DFT results

Zr5TaSb2 (C2/c), As substituting for Sb, 1 in 8
functional: r2SCAN+SOC
remark: doubtful: it includes the strain energy of another functional's geometry
substitution energy: -0.38 eV

PbTe$_{2}$(100) (I4/mcm, #140), d$_{slab}$ = 13.8 Å
functional: MS1
remark: doubtful: it includes the strain energy of another functional's geometry
surface energy: 0.23 J/m2

Ca$_{2}$IrRhGa (C2, #5)
functional: PBEsol
density of states within about 0.4 eV of the Fermi level: 0.475 states/eV per atom
shear modulus (Hill average): 39.74 GPa
Young's modulus (Hill average): 104.5 GPa
Poisson's ratio (Hill average): 0.315
longitudinal speed of sound in a polycrystal: 4.449 km/s
transverse speed of sound in a polycrystal: 2.314 km/s

HfTiS4 (P21/m), neutral S vacancy (next to 3 Ti), 36-atom cell, from the pure elements
functional: PET-OMat-S+D3(BJ) (machine-learned potential)
formation energy: 2.05 eV

Fe3Co2Ni (P4mm)
functional: MEAM (force field)
shear modulus (Hill average): 67.45 GPa
Young's modulus (Hill average): 181.4 GPa
elastic constant C11: 327.9 GPa
elastic constant C12: 90.76 GPa
elastic constant C13: 161.2 GPa
elastic constant C33: 272.9 GPa

CaCoNi2Ga4 (R-3m), (11-20) surface, 6.0 Å film
functional: PBEsol
calculated band gap: 0.00 eV

vacancy-ordered double perovskite Cs$_{2}$TeCl$_{6}$, neutral v$_{Cl}$, pure-element reservoirs, 36-atom supercell
functional: SevenNet-l3i5+D3(BJ) (machine-learned potential)
formation energy: 1.55 eV

WTiMo2Se7S (P1, triclinic), distant pair
functional: r2SCAN+D3(BJ)
density of states within about 0.4 eV of the Fermi level: 0.327 states/eV per atom

Sr$_{2}$CdBiSb (Cmc2$_{1}$, #36)
functional: r2SCAN
hole mass (harmonic mean over directions): 0.188 m_e
energy of mixing from Sr2CdSb2 and Sr2CdBi2 in the Cmc21 structure: 0.589 meV/atom

Rh6PtGa (C2/m), neutral Pt vacancy, 32-atom cell
functional: r2SCAN
density of states within about 0.4 eV of the Fermi level: 1.121 states/eV per atom

Mg$_{3}$RhAg$_{2}$(10$\bar{1}$0) (P$\bar{3}$m1, #164), d$_{slab}$ = 3.9 Å
functional: HSE06
remark: doubtful: it includes the strain energy of another functional's geometry
surface energy: 1.01 J/m2

Sn$_{3}$S$_{4}$Se$_{2}$ (R3, #146)
functional: r2SCAN+D3(BJ)
calculated smallest direct gap: 1.567 eV

Sc$_{5}$Hf$_{3}$N$_{8}$ (R$\bar{3}$m, #166)
functional: PBEsol
density of states within about 0.4 eV of the Fermi level: 0.190 states/eV per atom

Mg$_{3}$VRh$_{4}$(110) (P4/mmm, #123), d$_{slab}$ = 8.6 Å
functional: LDA
calculated band gap: 0.00 eV

Ba3Sc2ZrO9 (P-3m1), neutral Ba vacancy (site 1 of 2), 30-atom cell
functional: OFR2
density of states within about 0.4 eV of the Fermi level: 0.964 states/eV per atom

WAl$_{5}$ (P6$_{3}$22, #182), Nb$_{Al}$ (site 3 of 3), 1/30 substitution
functional: TM
remark: doubtful: it includes the strain energy of another functional's geometry
substitution energy: 0.49 eV

Pb7S3Se2Te2 (P1), Cl substituting for Se (site 1 of 2), 1 in 4
functional: HSE06
calculated widest gap near the Fermi level: 0.779 eV
calculated gap between filled and empty levels: 0.000 eV

WMo3 (Fm-3m), Fe substituting for Mo (next to 8 Mo), 1 in 24
functional: r2SCAN
lattice constant a: 6.297 Å
mean distance from the doped site to its 8 nearest neighbours: 2.732 Å

Ca$_{2}$Pd$_{3}$AgAs$_{4}$ (P$\bar{4}$m2, #115), Mg$_{Ag}$, 1/4 substitution
functional: r2SCAN
lattice constant a: 4.326 Å
lattice constant c: 10.48 Å
mean distance from the doped site to its 4 nearest neighbours: 2.637 Å
change in volume per atom: 0.145 %

TiNb2Ru4Al (R-3m)
functional: r2SCAN+SOC
density of states within about 0.4 eV of the Fermi level: 0.516 states/eV per atom

Cd5HgO6 (C2/m), (010) surface, 15.0 Å film
functional: r2SCAN
surface energy: 1.51 J/m2

TiAl12 (Im-3)
functional: r2SCAN
density of states within about 0.4 eV of the Fermi level: 0.511 states/eV per atom

CoPt$_{2}$O$_{6}$(11$\bar{2}$0) (P$\bar{3}$1m, #162), d$_{slab}$ = 10.2 Å
functional: HISS
remark: doubtful: it includes the strain energy of another functional's geometry
surface energy: 1.38 J/m2

Ag3SbSe3 (R-3), P substituting for Sb, 1 in 4
functional: HSE06
calculated widest gap near the Fermi level: 1.072 eV
calculated gap between filled and empty levels: 1.072 eV

YZr$_{2}$Zn(110) (P4mm, #99), d$_{slab}$ = 7.0 Å
functional: HSE06
work function: 3.39 eV

Ta2NbAsP2, (010) film, about 15 Å thick ({10-10} on the underlying hexagonal axes), with W for the outermost Ta
functional: PBEsol
mean distance to the nearest neighbour: 2.492 Å
height between the outermost atoms: 13.52 Å
distance from a replaced site to the nearest atom of the rest of the film: 2.381 Å

YCo$_{2}$P$_{2}$ (P$\bar{3}$m1, #164), neutral v$_{Co}$, pure-element reservoirs, 30-atom supercell
functional: LDA
remark: doubtful: it includes the strain energy of another functional's geometry
formation energy: 1.85 eV

GaAlBAs3 (Pm), Si substituting for As (site 6 of 6), 1 in 24
functional: PET-OMat-S (machine-learned potential)
substitution energy: 0.49 eV

CaSc$_{2}$Zr$_{3}$N$_{6}$ (P$\bar{1}$, #2)
functional: HISS
density of states within about 0.4 eV of the Fermi level: 0.168 states/eV per atom

NiSn$_{2}$ (Fm$\bar{3}$m, #225), neutral Sn$_{Ni}$, 24 atoms per supercell
functional: r2SCAN
remark: doubtful
density of states within about 0.4 eV of the Fermi level: 0.447 states/eV per atom

Sc$_{6}$Rh$_{5}$Ge (Immm, #71)
functional: LDA
remark: doubtful: it includes the strain energy of another functional's geometry
formation energy: -0.97 eV/atom

Cs$_{2}$AlH$_{3}$F$_{2}$ (Amm2, #38)
functional: M05-2X
calculated band gap: 6.00 eV